DFT results

an As-vacancy defect near the Al2O3–In0.5Ga0.5As(001) (cation-terminated) interface (4.9 Å into the In0.5Ga0.5As from interface 1, the upper cation-terminated (001) face of In0.5Ga0.5As against Al2O3, at a site bonded to 2 Ga + 2 In) was studied in HSE (remark: one site in one model; one charge is only metastable; includes a wider rearrangement of the stack; not converged with the cell's size; this method missed its lab check), where its transition level above valence band of In0.5Ga0.5As (+3/+1) equals -0.27 eV, its transition level below conduction band of In0.5Ga0.5As (+3/+1) equals 0.78 eV, its transition level above valence band of amorphous Al2O3 (+3/+1) equals 2.13 eV, its transition level below conduction band of amorphous Al2O3 (+3/+1) equals 3.31 eV, its transition level above valence band of In0.5Ga0.5As (+2/+1) equals -0.56 eV and its transition level below conduction band of In0.5Ga0.5As (+2/+1) equals 1.08 eV.